Simulation summary

formula	symmetry	system	method	remark	surface energy [J m-2]
CsMnBiCl6	P312	(11-20) surface plane, 10.2 Å slab	GGA-PBEsol	-	0.17
ScPd4Au5	P-1	(001) surface, 6.1 Å film	r²SCAN	-	1.33
BaIrAlO6	P312	(11-20) surface, 10.1 Å film	GGA-PBEsol	-	0.74
IrPdSi2	Pmc21	(110) surface plane, 9.0 Å slab	vdW-DF	doubtful: it includes the strain energy of another functional's geometry	1.56
Ta6Nb5	C2/m	(100) surface plane, 5.9 Å slab	GGA-PBEsol	-	2.87
UFeAs2	P4/nmm	(100) surface plane, 5.9 Å slab	MACE-MPA-0 (machine-learned potential)	-	1.18
Ta6Ru5Rh	C2/m	(100) surface, 18.7 Å film	vdW-DF3-opt1	doubtful: it includes the strain energy of another functional's geometry	3.10
BaTeI	Immm	(010) surface plane, 6.5 Å slab	GGA-PBEsol	-	0.12
Hg3STe2	Cmc21	(100) surface plane, 20.0 Å slab	GGA-PBEsol	-	0.15
WRu2Zn	Fm-3m	(110) surface plane, 6.4 Å slab	PET-OMat-S (machine-learned potential)	-	2.44
PtNi2Cu3	Cm	(010) surface plane, 6.5 Å slab	EAM (force field)	-	2.20
SrAl	P63/mmc	(10-10) surface plane, 7.7 Å slab	PET-MAD-S 1.6 (machine-learned potential)	-	0.86
NbMn4P2	P42/mnm	(100) surface, 6.7 Å film	r²SCAN	doubtful	0.58
Hf3Pt2NiAl3	P-62m	(10-10) surface plane, 6.1 Å slab	MACE-MPA-0 (machine-learned potential)	-	1.89
Hf2Ni2Ga	P4/mbm	(100) surface plane, 10.3 Å slab	GGA-PBEsol	-	2.34
CrRh2Te4	C2/m	(001) surface, 11.8 Å film	HSE	doubtful: it includes the strain energy of another functional's geometry	1.20